Simulation summary

rev-vdW-DF2 gives O6SeSr3 (R-3) (remark: doubtful: it includes the strain energy of another functional's geometry) an E_form of -2.30 eV atom⁻¹. DFT (PBEsol) gives BAl3P3Sb (Pmm2) an E_form of -0.15 eV atom⁻¹. optB86b-vdW predicts that Ga2La2Sc (Immm) (remark: doubtful: it includes the strain energy of another functional's geometry) has an E_form of -0.47 eV atom⁻¹. DFT (PBEsol) gives As6CdGe3MgZn (P1) an E_form of -0.08 eV atom⁻¹. When VSi2 (P6422) is measured, the formation enthalpy is -30 kcal/mol (298 K). mBEEF gives hexagonal vanadium disilicide an E_form of -0.39 eV atom⁻¹. r²SCAN+SOC predicts that GeMo4Sc4Sn3 (I4mm) has an E_form of -0.34 eV atom⁻¹. vdW-DF-cx gives CaGeZn3 (I4mm) (remark: doubtful: it includes the strain energy of another functional's geometry) an E_form of -0.36 eV atom⁻¹. DFT (LDA) predicts that GaSb2O4Br (P4/mmm) has an E_form of -1.58 eV atom⁻¹. RPA@r²SCAN gives PtSi2V2 (Immm) an E_form of -0.47 eV atom⁻¹. DFT (r2SCAN) gives SrSn4Se2S3 (Immm) an E_form of -0.78 eV atom⁻¹. DFT (PBEsol) predicts that Cu2GeS2Te (Imm2) has an E_form of -0.25 eV atom⁻¹. r²SCAN+SOC predicts that AlAsB3Sb3 (P3m1) has an E_form of 0.31 eV atom⁻¹. DFT (PBEsol) predicts that Al4CuInY (P4/mmm) has an E_form of -0.26 eV atom⁻¹. vdW-DF2 gives lithium hexafluorotitanate (Li2TiF6) (Fm-3m) an E_form of -3.22 eV atom⁻¹. RPA@r²SCAN predicts that GeN4SiZn2 (I-4) has an E_form of -0.62 eV atom⁻¹. When Cr2Se3 (phase not stated) is measured, the formation enthalpy is -268 kJ/mol (derived from transport rate data, chemical transport rates). DFT (PBEsol) predicts that Cr2Se3 (R-3c) has an E_form of -0.46 eV atom⁻¹.